Calculated properties

LAK on r²SCAN geometries predicts that a Ga atom (bonded to 4 O; 3.59 Å from the defect) at interstitial H (charge -1; as a hydroxyl; nearest metals Zn at 2.5 Å, In at 2.8 Å, Ga at 2.9 Å, In at 2.9 Å and Ga at 3.5 Å) in low-density a-InGaZnO4 model with ρ = 4.75 g·cm⁻³ (remark: such values missed their lab check; a learned potential made the glass; it may ionize in a larger cell; metals trap two of the electrons, and in HSE06 such forms are almost never as stable as charge +1; includes a lasting rearrangement of the glass) has a ⁷¹Ga NMR quadrupolar coupling parameter C_Q of 12.7 MHz.